LiCoSO₃F₃ in P1̄, element: Li / r2SCAN+U / average binding energy of the Li atoms 5.13 eV per atom / V_avg for 100% Li extraction 5.13 V / (V_filled − V_empty)/V_empty for Li insertion 4.7 % / energy above competing phases after complete Li removal 52 meV per atom / V_avg for complete Li removal 5.13 V
Li₄Fe₅(PO₄)₆ in P1̄, element: Li / r2SCAN meta-GGA / average binding energy of the Li atoms 4.50 eV per atom / V_avg for 100% Li extraction 4.50 V / (V_filled − V_empty)/V_empty for Li insertion 5.7 % / energy above competing phases after complete Li removal 88 meV per atom / V_avg for complete Li removal 4.50 V
Li₃Co₂(PO₄)(P₂O₇) in P1, element: Li / r2SCAN+U / average binding energy of the Li atoms 4.59 eV per atom / V_avg for 100% Li extraction 4.59 V / (V_filled − V_empty)/V_empty for Li insertion 10.3 % / energy above competing phases after complete Li removal 89 meV per atom / energy per unit mass of cathode active material vs. Li 905 Wh/kg
LiCoPO₄ (lithium cobalt phosphate) in Pc, element: Li / r2SCAN+U / average binding energy of the Li atoms 4.62 eV per atom / V_avg for 100% Li extraction 4.62 V / (V_filled − V_empty)/V_empty for Li insertion -5.7 % / energy above competing phases after complete Li removal 59 meV per atom / V_avg for complete Li removal 4.62 V
LiCrO(SO₄) in P1̄, element: Li / r2SCAN+U / average binding energy of the Li atoms 3.61 eV per atom / V_avg for 100% Li extraction 3.61 V / (V_filled − V_empty)/V_empty for Li insertion 5.7 % / energy above competing phases after complete Li removal 55 meV per atom / V_avg for complete Li removal 3.61 V
Li₂Fe₂(SO₄)₂F₃ in R3, element: Li / r2SCAN+U / average binding energy of the Li atoms 4.44 eV per atom / V_avg for 100% Li extraction 4.44 V / (V_filled − V_empty)/V_empty for Li insertion 3.2 % / energy above competing phases after complete Li removal 73 meV per atom / V_avg for complete Li removal 4.44 V
LiCa₂Ga in Fm3̄m, element: Li / DFT (PBE) / average binding energy of the Li atoms 0.44 eV per atom / V_avg for 100% Li extraction 0.44 V / (V_filled − V_empty)/V_empty for Li insertion 5.4 % / energy above competing phases after complete Li removal 130 meV per atom
Li₂Co₂(PO₄)(P₂O₇) in Cm, element: Li / r2SCAN+U / average binding energy of the Li atoms 4.89 eV per atom / V_avg for 100% Li extraction 4.89 V / (V_filled − V_empty)/V_empty for Li insertion 0.7 % / energy above competing phases after complete Li removal 89 meV per atom / V_avg for complete Li removal 4.89 V
LiMgVF7 in C2, element: Li / r2SCAN+U / average binding energy of the Li atoms 5.45 eV per atom / V_avg for 100% Li extraction 5.45 V / (V_filled − V_empty)/V_empty for Li insertion -3.2 % / energy above competing phases after complete Li removal 89 meV per atom / V_avg for complete Li removal 5.45 V
trirutile LiNiFeF₆ in P4₂nm, element: Li / r2SCAN+U / average binding energy of the Li atoms 6.40 eV per atom / V_avg for 100% Li extraction 6.40 V / (V_filled − V_empty)/V_empty for Li insertion 3.3 % / energy above competing phases after complete Li removal 47 meV per atom / energy per unit mass of cathode active material vs. Li 728 Wh/kg